DFT results

formula, symmetry, functional, minimum first-shell distance around N [Å], longest N–neighbour distance in the first coordination sphere [Å]
monoclinic ordered Ge1.5Si1.5N4, No. 9, DFT-PBE, 1.733, 1.882
GeSi5N8, Pm, DFT-PBE, 1.725, 1.846